- 4H-SiC with aluminum doping of 10^20.28 cm⁻³ for a growth temperature of 1900 °C and an anion share of 1: r2SCAN decimal logarithm of the hole number density per cubic centimetre 20.01, acceptor energy level 0.160 eV, log10 dopant solubility [cm^-3] 20.37, supersaturation in energy terms -0.0937 eV
- niobium-doped WS₂ with a dopant concentration of 10^20.7 cm⁻³, grown at 1100 °C with anion share 0.7 and a hydrogen partial pressure of 10^−2.5 bar: r2SCAN (remark: hydrogen from H2 or its compound with the anion, whichever gives it the lower chemical potential) decimal logarithm of the hole number density per cubic centimetre 20.70, log₁₀ of the concentration of compensating charges in cm⁻³ 12.14, supersaturation in energy terms -0.0880 eV